Calculated properties

monoclinic HfO2(-111) hydroxylated to 2.3 bridged and 2.3 terminal OH groups/nm², surface Hf atom (bonded to 6 O, and to O of the adsorbate; 1.9 Å below the adsorbate-free surface's top heavy atom; one of 2 alike) beside intact adsorbed 2,2,6,6-tetramethyl-3,5-heptanedione (enol), coverage 0.57 per nm²; HSE06 ΔSCF on r²SCAN+rVV10 geometries (remark: its lab check passed, but had no case like this; at best metastable, as a reacted form is lower; less sure for a transition metal in a compound); Hf 4f7/2 binding energy shift relative to the substrate peak: 0.16 eV